tetragonal CaIr2SiGe [I4mm, #107]
functional: HSE12s
calculated energy band gap: 0.00 eV

tetragonal BaFeRhP2 [I-4m2, #119], uniaxial [001] strain of +0.5%
functional: DFT-r2SCAN
volume: 19.0 Å^3/atom

orthorhombic TiCrRu5Ir [Amm2, #38], under 16 GPa
functional: optB88-vdW
calculated energy band gap: 0.00 eV

LuCo2 [I41/amd]
functional: DFT-r2SCAN
density of electronic states g(E) within roughly 0.4 eV on either side of the Fermi level: 0.822 states/eV per atom
spin polarization near E_F: -55.15 %
maximum local spin moment: 1.505 Bohr magnetons

rhombohedral La2FeZnO6 [R-3, #148]
functional: DFT-HSE06
remark: without LO-TO splitting
highest optical phonon frequency at Γ: 707 1/cm

tetragonal Zr2TiPt [P4/mmm, #123]
functional: DFT-HSE06
remark: doubtful: it includes the strain energy of another functional's geometry
E_f: -0.55 eV atom⁻¹

monoclinic BaSeO3 [P2_1/m, #11]
functional: DFT-r2SCAN
volume: 17.5 Å^3/atom

orthorhombic AlGa3P2AsSb [Pmm2, #25]
functional: DFT-HSE06
frequency of the highest optical mode at Γ in the computed cell: 406.7 1/cm
energy relative to the composition-weighted average of Ga4P2AsSb and Al4P2AsSb in their Pmm2 forms: -6.302 meV/atom

tetragonal YSc2InN4 [P4/mmm, #123], under biaxial strain of -1% in the (001) plane
functional: DFT-r2SCAN
remark: doubtful
lowest zone-center optical phonon frequency (negative if imaginary): -67.82 1/cm

Si2STe2Se [Cm]
functional: DFT (LDA)
volume: 29.1 Å^3/atom

monoclinic LaMg2Zn2 [C2/m, #12]
functional: DFT-HSE06
remark: doubtful: it relaxed to a cell whose proportions differ from the given one's by over 8%
volume: 24.1 Å^3/atom

triclinic BeCu2SnSeS3 [P1, #1], under 20 GPa
functional: DFT-HSE06
volume: 16.1 Å^3/atom